## LaCoNiAs2 [I-4m2]
r²SCAN+SOC results
magnetic anisotropy constant K: -0.16 MJ/m³
magneto-crystalline anisotropy energy E$_{MCA}$: -0.087 meV per magnetic atom

## Ni$_9$Al$_2$Sn [P4/mmm, #123]
r²SCAN+SOC results
magnetic anisotropy constant K: -0.13 MJ/m³
magneto-crystalline anisotropy energy E$_{MCA}$: -0.014 meV per magnetic atom